DFT results

r2SCAN meta-GGA predicts that Ni₄Al₃Si in P2₁, #4 has a formation energy of -0.6 eV/atom. r2SCAN meta-GGA predicts that Ta₂NiRh₂Ir₃ in P-4m2, #115 has a formation energy of -0.7 eV/atom.